MoSi2 (I4/mmm), Mo-Si divacancy by PBEsol + transition-state theory with r2SCAN vibrations (remark: the same calculation in r2SCAN missed its lab check on diffusion in compounds; a lower path may exist) => log10 of the defect diffusion coefficient along the c axis in cm²/s at 300 °C -40.5